{"formula": "plasma-free ALD of Ru onto Ru(101̄1) from Ru(C5H4Et)(2,4-Me2C5H5), O₂ and H₂, dosed in that order", "case": "doses: 10 Pa for 2 s then 100 Pa for 10 s then 100 Pa for 10 s, with 5 s purges, dmpd: 2,4-dimethylpentadienyl", "xc": "a mean-field microkinetic model on rev-vdW-DF2 (worse than guessing on published processes)", "remark": "this model missed its lab check; the model has no sink for the precursor's carbon, so any that stays limits growth; saturation is unsure, as dense layers rebuild the surface; no growth of Ru; that may be false, as this functional puts deposition too far uphill", "net Ru growth per cycle (100 °C) [atoms/nm²]": 0.00}
{"formula": "SiGe (F-43m) with Cd on 3.12% of the Ge sites (7.3×10²⁰ cm⁻³)", "case": "ordered alloy, periodic array of neutral dopants, at the undoped r2SCAN lattice, no spin-orbit coupling", "xc": "HSE06 on r²SCAN geometries", "remark": "not checked against measurements; its carriers are neither clearly free nor bound", "shift of the conduction band edge on doping (aligned at the host's cores) [eV]": 0.073, "spectral weight kept by the conduction band edge [%]": 97, "share of the conduction band edge on Cd [%]": 1.1}
{"formula": "an extra O atom in amorphous W50Si20N30", "case": "mean over cells, no tunneling", "xc": "RPBE + harmonic transition-state theory on rescaled r²SCAN geometries and vibrations", "remark": "not checked against measurements; an unconverged hop may be higher; for H in metallic glasses such barriers are mostly above the measured ones; a learned potential made the glass; may be off by several orders of magnitude", "log10 of the diffusivity in m²/s (25 °C)": -47.4, "log10 of the diffusivity in m²/s (100 °C)": -39.2, "log10 of the diffusivity in m²/s (400 °C)": -24.6}
{"formula": "4H-SiC", "case": "substitutional Cl impurity at the C site paired with a substitutional vanadium impurity at the Si site, 4H polytype, charge +2, spin 1, on the quasi-cubic site of C and the quasi-cubic site of Si, about C3v symmetry, nucleus: Si with 4 C at 1.85 to 1.93 Å, 2.68 Å from the atom with the most spin, mean of 3 alike", "xc": "PBEsol on HSE06 geometries", "remark": "the isotropic part lacks core polarization", "isotropic ²⁹Si hyperfine coupling a [MHz]": -19.7, "axial ²⁹Si hyperfine coupling b (A∥ = a + 2b) [MHz]": -0.81}
{"formula": "bare GaN(10-10)", "case": "ordered monolayer of the carboxylic acid C3H6O2 (R-COOH → RCOO* + H*, R = ethyl, H* on a surface anion), 2.43 molecules per nm², 2 per cell", "xc": "rev-vdW-DF2", "mean number of bonds to the surface [per molecule]": 2, "mean bond length from the molecule's O to the surface's Ga [Å]": 1.99}
{"formula": "amorphous InGaZnO₄ with 6.9 OH groups/nm²", "case": "surface O atom (bonded to Ga and In; accepting an H bond from N; 0.4 Å below the adsorbate-free surface's top heavy atom) beside reacted SiH2(NEt2)2 (turned into C8H23N2Si (with H from the slab, on Ga and O)), adsorbed at an areal density of 0.43/nm²", "xc": "PBEsol ΔSCF on r²SCAN+rVV10 geometries", "remark": "its lab check passed, but had no case like this; one small patch, and a learned potential made the glass; the surface is metastable, as it has a lower form; other products may be lower", "core-level O 1s binding energy (from the vacuum level of the adsorbate-free surface, calibrated to one measured line) [eV]": 534.29, "core-level O 1s binding-energy shift (relative to the substrate's own line) [eV]": -0.35}
{"formula": "an N vacancy with added 2 F near the interface of Si3N4 on the polar faces of Al0.25Ga0.75N", "case": "1.4 Å into the Al0.25Ga0.75N from interface 1, the metal face, (0001), of Al0.25Ga0.75N against Si3N4", "xc": "r2SCAN", "remark": "one site in one model; one charge is only metastable; the same calculation in HSE06 missed its lab check", "transition level above valence band of Al0.25Ga0.75N (+1/0) [eV]": 2.92}
{"formula": "InP", "sg": "F-43m", "case": "recoiling P atom, bonded to 4 In, 144-atom cell at 0 K, kicked about 3° off [-1-1-1], 3° from pointing at a bonded neighbour, on a line that passes 0.1 Å from the In atom 2.5 Å ahead", "xc": "r²SCAN molecular dynamics", "greatest kinetic energy of any other atom (after a recoil of 6.91 eV) [eV]": 3.0, "greatest kinetic energy of any other atom (after a recoil of 8.29 eV) [eV]": 3.7, "greatest kinetic energy of any other atom (after a recoil of 9.95 eV) [eV]": 4.6, "greatest kinetic energy of any other atom (after a recoil of 11.9 eV) [eV]": 5.6, "greatest kinetic energy of any other atom (after a recoil of 14.3 eV) [eV]": 7.0, "greatest kinetic energy of any other atom (after a recoil of 15.7 eV) [eV]": 7.8}
{"formula": "intermetallic NiAl", "sg": "Pm3̄m", "case": "Mg randomly substituted for Al, 11.8 defects per 100 lattice sites, i.e. 24% of the Al sublattice, static lattice, directionally averaged", "xc": "r²SCAN + Kubo-Greenwood on PBEsol geometries", "residual resistivity [μΩ cm]": 6.4, "residual resistivity per defect concentration [μΩ cm per % of sites]": 0.54}
{"formula": "aqueous cleavage of the Si-O bond of Si(OH)3-OAl(OH)3⁻ (a cluster model of a silicate of Al) by water (helped by H3PO4)", "case": "associative pathway, 3 additional explicit waters, etchant concentration 1 mol/L", "xc": "LC-ωPBE-D3(BJ)/SMD//B3LYP-D4", "remark": "this method missed its lab check; the metal has fewer neighbors than in many solids, so may react far more easily than its film; the metal may hold too few waters; forms with a further bridge, which can be much lower, were left out", "log10 of the Eyring rate per bond in s⁻¹ (25 °C, 1 mol/L of etchant)": 0.3}
{"formula": "amorphous In-Ga-Zn oxide (In:Ga:Zn = 1:2:1)", "case": "O atom (bonded to 1 In, 1 Ga and 1 Zn; 3.15 Å from the defect) at an O vacancy holding one H (charge +1; as H on metal; the missing O was bonded to 1 In and 2 Ga; nearest metals Ga at 1.7 Å, In at 2.7 Å, Ga at 2.9 Å, Ga at 3.0 Å and Zn at 3.1 Å)", "xc": "HSE06 on r²SCAN geometries", "remark": "such values missed their lab check; a learned potential made the glass", "quadrupole coupling C_Q of ¹⁷O [MHz]": 5.38}
{"formula": "Au", "sg": "Fm3̄m", "case": "freestanding 1.19 nm (111) film, 5-atomic-layer slab, ordered N adsorption on the top side at a coverage of 6.8 × 10¹⁴ atoms/cm²", "xc": "r2SCAN", "remark": "the adsorbed layer is unstable against desorbing as molecules", "height of N above the film's highest atom [Å]": 0.86, "shortest distance from adsorbed N to Au [Å]": 2.01}
{"formula": "bare cubic TaN(100), distorted", "case": "etch step *NH2 + *NH → *N + NH3(g) (NH3 forming from NH2 and a neighbouring NH; once the site has reacted with 3 HCl), cell area 1.54 nm²", "xc": "rev-vdW-DF2//r²SCAN+rVV10", "remark": "not checked against measurements; a higher saddle may lie on the way; its electronic state is in doubt; other bonds change too; the ideal slab's distortion is peculiar to this cell; the initial surface may have a lower form; the reference surface relaxed to a lower form; the saddle covers only a later part of the step; the saddle covers only part of the step", "reverse barrier (from the adsorbed products) [eV]": 1.44}
{"formula": "intermetallic Ni₂Al₃", "sg": "P3̄m1", "case": "vacancy-mediated Ir diffusion, occupying the Ni lattice site, associated with a missing Ni atom", "xc": "r2SCAN", "remark": "not checked against measurements; activation energies built on it missed their lab check", "migration barrier (within the (001) plane) [eV]": 3.20, "upper bound on the migration barrier (in all three dimensions) [eV]": 3.30, "top of the highest hop in which the guest moves (above the lowest guest-vacancy pair) [eV]": 3.20}
{"formula": "aqueous Hf(OH)F₂-OHf(OH)₃ + H₃PO₄ reaction (Hf–O cleavage, HfO₂ cluster model)", "case": "explicit solvation by 3 further H2O, 1 mol dm⁻³ etchant, mechanism in which the metal first coordinates the new ligand", "xc": "B3LYP-D4/C-PCM", "remark": "this method missed its lab check; the metal has fewer neighbors than in many solids, so may react far more easily than its film; the metal may hold too few waters; ωB97M-V's barriers on metals are below measured ones; forms with a further bridge, which can be much lower, were left out", "Gibbs energy rise at 25 °C (between the two points that set ωB97M-V's barrier) [kJ/mol]": 39.2}
{"formula": "monoclinic HfO₂", "sg": "P2₁/c", "case": "N_O–Ta_Hf, on O bonded to 3 Hf at 2.08 Å on average, magnetization 1 μB per cell at charge +3 and 0 μB per cell at charge +2, not the lowest-energy form at charge +3", "xc": "DD-r²SCAN", "remark": "one charge is never the lowest (negative U); the pair isn't bound at some charges", "mass-weighted displacement ΔQ between the charge states (+3/+2) [amu^½ Å]": 2.74, "largest displacement of an atom between the charge states (+3/+2) [Å]": 0.16}
{"formula": "film of SiO₂ on (001) Si₀.₇₅Ge₀.₂₅ fully strained to Si", "case": "Si atom (bonded to 2 Si at 2.31 to 2.34 Å and 1 Ge at 2.44 Å; 0.0 Å from the defect's centre; 0.7 Å into the Si0.75Ge0.25 from the interface) at a Si dangling bond (backed by two Si and one Ge, a centre of the Pb family) (charge -1; 0.7 Å into the Si0.75Ge0.25 from the interface) in a stack", "xc": "PBEsol ΔSCF on HSE06 geometries", "remark": "atoms' shifts narrowly missed their lab check; one small model of the interface; the alloy is an ordered stand-in; the frozen core made Si's shifts 12% too large in test molecules", "core-level Si 2p binding-energy shift (relative to the mean line inside the Si0.75Ge0.25 without the defect) [eV]": -1.26, "initial-state part of the Si 2p shift (relative to the mean line inside the Si0.75Ge0.25 without the defect) [eV]": -1.33, "final-state (screening) part of the Si 2p shift (relative to the mean line inside the Si0.75Ge0.25 without the defect) [eV]": 0.07}
{"formula": "a shorted capacitor of tetragonal (P4mm) BaTiO3 (001) between Pt(001) electrodes", "case": "17 cation planes thick, ending in BaO, fcc Pt strained to fit the film, abrupt single-domain model, with Sr in place of all the outermost cations at its top interface, at the bottom electrode", "xc": "TASK on r²SCAN+rVV10 geometries", "remark": "the same calculation in r2SCAN+rVV10 missed its lab check; includes any change in the interface's bonding", "change in the electron barrier on polarization switching (pointing away from the electrode minus toward it) [eV]": -0.55}
{"formula": "isolated slab with 5 metal-atom layers built from bulk non-polar Pbcn Hf₀.₅Zr₀.₅O₂ in the (111) orientation", "case": "indices for lattice parameters 4.9, 5.7 and 5.2 Å, cation planes alternately Hf and Zr, ε_biaxial = -1.5%, pristine surfaces", "xc": "r²SCAN+rVV10", "remark": "not checked against measurements; it may have no barrier to the lower form; only metastable", "spacing between cation layers 1 and 2 (counted from the polarization's positive face) [Å]": 2.863, "spacing between cation layers 2 and 3 (counted from the polarization's positive face) [Å]": 2.907, "spacing between cation layers 3 and 4 (counted from the polarization's positive face) [Å]": 2.983, "spacing between cation layers 4 and 5 (counted from the polarization's positive face) [Å]": 3.129}
{"formula": "a parallel bilayer of WSi2N4 in AbBcBbA BcCaCcB stacking", "case": "under a vertical pressure of 4 GPa, sites lettered from the bottom, anions in capitals", "xc": "rev-vdW-DF2", "remark": "not checked against measurements", "interlayer spacing between the facing atomic planes [Å]": 2.724, "electrostatic potential step (vacuum above minus below) [mV]": 263.0, "interlayer shear mode of rigid layers [cm-1]": 21.9, "interlayer breathing mode of rigid layers [cm-1]": 42.4, "mean electrostatic potential at the upper layer's atoms minus the lower's [mV]": 256.3}
{"formula": "substitutional Mg on the Rh site at the Σ3 (111)[11̄0] symmetric tilt grain boundary of CsCl-type RhAl", "case": "replacing the most tightly squeezed rhodium atom, one solute atom for every 0.61 nm²", "xc": "r2SCAN", "remark": "not checked against measurements; the solute relaxes over 1 Å off that site", "segregation energy from a substitutional site in bulk RhAl (negative if bound) [eV]": -1.44}
{"formula": "bilayer of a-HfO₂ on top of a-In₃GaZn₂O₈", "case": "In atom (bonded to 5 O at 2.05 to 2.34 Å and 1 F at 2.32 Å; bonded to the added F; 3.3 Å into the amorphous In3GaZn2O8 from the interface) at an O vacancy with added F (charge +1; 2.8 Å into the amorphous In3GaZn2O8 from the interface) in a stack", "xc": "r²SCAN ΔSCF on HSE06 geometries", "remark": "atoms' shifts narrowly missed their lab check; one small model of the interface", "core-level In 3d binding-energy shift (relative to the same atom without the defect) [eV]": 0.40}
{"formula": "amorphous WO3", "case": "reaction W-O + HBr → W-Br + H-O of one molecule with one W-O bond, at one 1.7 Å bond picked for a low transition state, with the attacked W bonded to 5 O, and the leaving O to 1 W", "xc": "r²SCAN+rVV10", "remark": "not checked against measurements; a learned potential made the glass; its cells are open ones, with large voids; the search is unsure in glasses with a metal", "energy of the molecule beside the bond before it reacts (relative to the free gas and the empty glass) [eV]": -0.47}
{"formula": "GaN (hexagonal, P63mc) with 6.25% Cl occupancy on the N site (2.7×10²¹ cm⁻³)", "case": "periodic neutral impurities, r2SCAN lattice of the undoped host, spin-orbit coupling neglected", "xc": "LAK on r²SCAN geometries", "remark": "not checked against measurements; the structure may be peculiar to so small a cell", "shift of the valence band edge on doping (aligned at the host's cores) [eV]": -0.164, "spectral weight kept by the valence band edge [%]": 93, "share of the valence band edge on Cl [%]": 2.0}